Computed values

crystal  case  theory  remark  result
loss of one H atom from adsorbed N2H4 to the Mo(110) surface, leaving NH2NH* and H*, at a fluorine precoverage of 10.7 atoms per nm²  surface cell area 1.12 nm²  rev-vdW-DF2  not checked against measurements; the layer has a lower arrangement that the search missed  reaction energy at infinite separation of the adsorbed species -0.66 eV
cuprite (cuprous oxide)  tantalum substitutional on copper  r2SCAN with HSE06 band edges  spin-orbit coupling matters here, and is left out; less sure for a partly filled d or f shell; an unsure finite-size correction  (0/+3) CTL above the VBM 0.61 eV; (0/+3) CTL below the CBM 1.42 eV